DFT results

Calculations on a nickel substitutional on silicon in β-silicon carbide with r2SCAN yield a Ni site-projected magnetic moment inside the PAW augmentation sphere, defect charge -1 of 1.48 μ_B.
Calculations on a nickel interstitial in CaF2 (calcium fluoride) (Fm-3m, cubic) with r2SCAN (remark: a lower state may be missing) yield a Ni site-projected magnetic moment inside the PAW augmentation sphere, defect charge +2 of 1.73 μ_B and a Ni site-projected magnetic moment inside the PAW augmentation sphere, defect charge +1 of 0.96 μ_B.